DFT results

According to r2SCAN+rVV10, Sr5CaAs4 (Immm) has a reflectance (450 nm) of 32 %, a reflectance (550 nm) of 32 %, a reflectance (633 nm) of 28 % and a reflectance (650 nm) of 27 %. According to r2SCAN+SOC, Si$_{2}$H$_{6}$Se (P4$_{3}$2$_{1}$2) has a valence spin splitting of 0.00 meV, a valence spin splitting coefficient α of 0.06 eV Å and a conduction spin splitting of 0.00 meV. According to r2SCAN+U, SrCr$_{3}$(BO$_{3}$)$_{4}$ (R32) has a shear modulus of 75.6 GPa, a Young's modulus of 199 GPa, a Poisson ratio of 0.31, a density of 4.03 g/cm³, a hydrostatic bulk modulus of 165 GPa and a universal anisotropy index of 1.3. According to DFT-HSE06, RbLiRhF6 (P312) has a sizes of the largest moments within atomic spheres (Rh) of 0.63 μB. According to DFT-HSE06, Ag$_{3}$MnCl$_{6}$ (P2$_{1}$/c) has a calculated least direct gap of 0.43 eV. At the DFT-r2SCAN level, Ti5Zn2Ga (I4/mmm) shows an absorption of a small sphere in water (400 to 700 nm) of 16 μm²/μm³ and an absorption of a small sphere in water (700 to 1350 nm) of 5.0 μm²/μm³. According to DFT-r2SCAN, strontium metaniobate (P6$_{3}$/mcm) has an electron density of states mass of 5.9 m_e, an effective density of conduction states at 300 K of 3.6e+20 per cm³, a distance to the next conduction band of 0.00 eV, a hole mass of 3.1 m_e, a hole density of states mass of 5.5 m_e and an effective density of valence states at 300 K of 3.2e+20 per cm³. According to DFT-r2SCAN, WRh$_{2}$Ir (Ama2) has a unscreened plasma energy of free electrons of 4.38 eV, a least unscreened plasma energy over polarisations of 4.32 eV, a sunlight absorbed by an opaque piece of 38 %, a daylight through a 10 nm film of 8 %, a width of hyperbolic range of 0.00 eV and a mean interband ε2 from 800 to 2500 nm of 39. At the DFT-r2SCAN level, MgAg$_{6}$Sn (P4/mmm) shows a unscreened plasma energy of free electrons of 7.19 eV, a least unscreened plasma energy over polarisations of 7.04 eV, a lowest plasmon of 8.49 eV, a plasmonic quality −ε1/ε2 at 633 nm of 1.5, a sunlight absorbed by an opaque piece of 21 % and a daylight through a 10 nm film of 33 %. According to r2SCAN shifted to the HSE06 gap, ZnPO$_{3}$F (P-1) has an onset of direct absorption at 1 per μm of 6.82 eV, a calculated onset above band gap of 0.65 eV, an onset of direct absorption at 10 per μm of 7.95 eV, a direct absorption at 589 nm of 0.00 per μm and an efficiency of an ideal solar cell 0.5 μm thick by direct absorption of 0.0 %. According to DFT-r2SCAN, Ru-99 Mossbauer data on Ca$_{2}$RuIrGe$_{2}$ (Ibam) has an isomer shift against Ru metal (Ru) of -0.45 mm/s, a quadrupole coupling (Ru) of 0.46 mm/s, a field gradient Vzz (Ru) of 5.91 ×10²¹ V/m² and a field gradient's asymmetry (Ru) of 0.94. According to DFT-HSE06, Sr$_{4}$CeHfO$_{8}$ (P2/m) has a calculated band gap of 4.34 eV.